According to PBE, MnZn5O6 in P3m1, No. 156 has a density of states within about 0.4 eV of the Fermi energy of 0.058 states/eV per atom, a spin polarization near the Fermi level of 66.58 % and a highest spin magnetic moment among all atomic sites of 3.849 Bohr magnetons.
At the PBEsol level, a neutral palladium vacancy defect in Fe4CoPdNi2 in Amm2, No. 38 (32-atom cell) shows a density of states within about 0.4 eV of the Fermi energy of 1.011 states/eV per atom, a spin polarization near the Fermi level of -50.87 %, a total magnetization of the cell of 54.88 Bohr magnetons and a highest spin magnetic moment among all atomic sites of 2.710 Bohr magnetons.
According to PBEsol, a substitutional germanium impurity at the silicon site (10-fold site) in CoCuSi4 in R-3m, No. 166 (under +4.5% of biaxial strain in the (0001) plane ({111} on the underlying cubic axes), 1 in 16) has a density of states within about 0.4 eV of the Fermi energy of 0.343 states/eV per atom.
At the PBEsol level, a substitutional gallium impurity at the iron site (site 6 of 6) in Fe6CoPdNi2 in P4mm, No. 99 (8.33% Ga) shows a density of states within about 0.4 eV of the Fermi energy of 0.908 states/eV per atom, a spin polarization near the Fermi level of -35.43 %, a total magnetization of the cell of 33.98 Bohr magnetons and a highest spin magnetic moment among all atomic sites of 2.720 Bohr magnetons.
At the rev-vdW-DF2 level, a substitutional antimony impurity at the sulfur site in PdPtSTe in R3m, No. 160 (1 in 7) shows a density of states within about 0.4 eV of the Fermi energy of 0.516 states/eV per atom.
At the LDA level, NbMoC2 in P-3m1, No. 164 shows a density of states within about 0.4 eV of the Fermi energy of 0.630 states/eV per atom.
At the PBE level, a substitutional scandium impurity at the zirconium site in ordered Zr0.5Ti0.5Si2 in Amm2, No. 38 (11.1% Sc) shows a density of states within about 0.4 eV of the Fermi energy of 0.271 states/eV per atom.
At the PBEsol level, neutral antisite carbon on the nitrogen sublattice in Zr3CN2 in P-3m1, No. 164 (24-atom cell) shows a density of states within about 0.4 eV of the Fermi energy of 0.276 states/eV per atom.